[MS-B86bl] BiPtS in P213: N(E) within ~0.4 eV of E_F = 0.437 states/eV per atom